Ti4SeS7, atomically thin sheet, +1.5% uniaxial strain along a shortest lattice vector / DFT-PBEsol (remark: doubtful: the cells may differ in a second way, such as a distortion that only some of them made, so their differences needn't come from the stated change) / EA: 5.7 eV
GeTe, sheet / HSE06@PBE / EA: 3.2 eV
Mo4S3O5, sheet / DFT-PBE (remark: doubtful) / EA: 4.3 eV
antimony selenide (Sb2Se3), atomically thin sheet / HSE03 / EA: 4.4 eV
Sn2SiGeSe8, atomically thin sheet, +1.2% biaxial strain in its plane / PW91 / EA: 5.7 eV
In2SeS, atomically thin sheet / HSE06@PBE (remark: doubtful) / EA: 4.2 eV
ZnSnBr6, atomically thin sheet, +2% biaxial strain in its plane / DFT-r2SCAN / EA: 5.0 eV
platinum disulfide (PtS2), atomically thin sheet, +2.4% biaxial strain in its plane / DFT-PBE / EA: 4.7 eV